First-principles data

According to r2SCAN+U, the (1̄ 1 1) face of LiCrF₆ (R3̄) has a surface energy of 0.1 J/m2.

At the r²SCAN level, the (1 0 1) face of Pd₃S (Cmcm) shows a surface energy of 1.1 J/m2.

At the r²SCAN level, the (11-21) surface of Ba3Ga3Sn2SbO14 (P321) shows a surface energy of 1.0 J/m2.

According to r2SCAN+rVV10, the (0 1 1) face of Mg₂In₁₂Sn₁₀PTe₂₃ (Imm2) has a surface energy of 0.4 J/m2.

At the r2SCAN+rVV10 level, the (011̄2) face of caesium oxide (P3̄m1) shows a surface energy of 0.2 J/m2.

According to r²SCAN, the (101̄1) face of InGaTeO₆ (P321) (remark: may be polar) has a surface energy of 1.3 J/m2.

According to r²SCAN, the (101̄0) face of RePt₂ (P6₃/mmc) has a surface energy of 2.2 J/m2.

According to r2SCAN+rVV10, the (101̄1) face of silicon pyrophosphate (P6₃/m) has a surface energy of 1.3 J/m2.

According to r²SCAN, the (1 0 1) face of CsSr₃Zn₃Si₂₀ (P4₂/mmc) has a surface energy of 0.9 J/m2.

At the r²SCAN level, the (1 1 3) face of LiNiSn (Pmmn) (without spin polarization) shows a surface energy of 0.7 J/m2.

At the r²SCAN level, the (1 0 0) face of Li₄MgGa₂SnO₈ (P4₃2₁2) shows a surface energy of 0.9 J/m2.

At the r²SCAN level, the (0 1 0) face of Mn₄SiB₄ (Immm) shows a surface energy of 1.7 J/m2.

According to r²SCAN, the (0 0 1) face of CaCdW₂O₈ (I4̄) has a surface energy of 0.6 J/m2.

At the r²SCAN level, the (211) surface of Fe5GaAl2 (I4/mmm) shows a surface energy of 2.0 J/m2.

According to r²SCAN, the (100) surface of AgCuSe (Cmcm) has a surface energy of 0.3 J/m2.

At the r2SCAN+rVV10 level, the (11-20) surface of MgCoSc2SbI4 (P3m1) (no spin) shows a surface energy of 0.7 J/m2.